Computed values

| Crystal | System | Method | Longest intra-adsorbate Cl-Si bond length [Å] | Length of the Si–Si bond in the adsorbed state [Å] |
|---|---|---|---|---|
| Si2Cl6 adsorbed on silicon-terminated C54-TiSi2(111) after deposition of 8.8 at./nm² of silicon | surface cell area 1.36 nm² | rev-vdW-DF2 | 2.06 | 2.38 |